DFT results

Compound, Space group, System, Theory, Remark, Calculated E_gap [eV], expt.
tetragonal Ga4As3Sb, "P-4m2, #115", on the lattice of In4As3Sb, r2SCAN0, "doubtful: the run may have ended in a false, metastable or unconverged electronic or spin state", 0.64, "GaAs0.75Sb0.25 (alloy, F-43m): band gap 1.08 eV (film, 300 K, photoemission)"
tetragonal NbHf3C2N2, "P4mm, #99", -, DFT (PBEsol), -, 0.00, -
cubic SnCdCs2Br6, "Fm-3m, #225", on the lattice of Cs2CdSnCl6, HSE06 hybrid DFT, -, 1.53, -
hexagonal Hf2GeN, "P63/mmc, #194", -2.4% biaxial strain in the (0001) plane, HSE06 hybrid DFT, -, 0.00, -